[Boltzmann transport at a constant relaxation time (r²SCAN's bands fitted to HSE06's, with spin-orbit coupling)] CsTlBr3 (space group #225): p-type Fermi surface complexity factor Nv*K* (10²¹ cm⁻³, 600 K) = 2.5
[HSE] Ag2CdGeS4 (space group #33): calculated minimum direct band gap = 2.01 eV [observed: band gap = 2.32 eV (orthorhombic, Pna2_1)]
[HSE] NaSrHgBi (space group #38): calculated band gap = 0.00 eV
[r²SCAN+rVV10] ZnB2S4 (space group #82): ρ = 3.29 g cm⁻³, energy relative to competing phases = 7 meV atom⁻¹, cohesive energy = 4.39 eV atom⁻¹